{"formula": "O vacancy in an m-HfO2(001) stack contacted on both sides by Ti3AlC(001) electrodes", "case": "6.7 Å from the electrode's outer plane at interface 2, in the monoclinic HfO2, at a site bonded to 4 Hf, 7.5×10¹³ per cm²", "xc": "DFT-HSE06", "remark": "one site in one model; includes a false magnetism of the electrode", "charge state at the electrode's Fermi level [e]": 0.00, "number of Bader electrons that the electrode gains from the defect": 0.01, "shortest distance across the vacancy, Hf-Hf [Å]": 3.40}
{"formula": "F_O substitution in the TaN(001)/amorphous SiO2/TaN(001) sandwich containing 4.0 extra O per nm²", "case": "9.2 Å from the electrode's outer plane at interface 1, in the amorphous SiO2, at a site bonded to 2 Si, 8.0×10¹³ per cm²", "xc": "DFT-HSE06", "remark": "one site in one model", "charge state at the electrode's Fermi level [e]": 1, "number of Bader electrons that the electrode gains from the defect": 0.43, "length of the F atom's shortest bond, to Si [Å]": 1.710, "Bader charge of the F atom [e]": -0.90}